Calculated properties

With HSE06, we obtain for a threefold-coordinated Si atom bonded to one Ge, one O and one Si near the interface of SiO2 with Si0.5Ge0.5(001) pseudomorphically strained to Si (0.7 Å into the Si0.5Ge0.5 from interface 2, total charge 0, reaction: Si-H + H′2 → Si-H′ + HH′) (remark: one path at one site in one model; this method missed its lab check) an energy of the transition state with respect to a lone neutral passivated site and a free H2 molecule of 2.29 eV.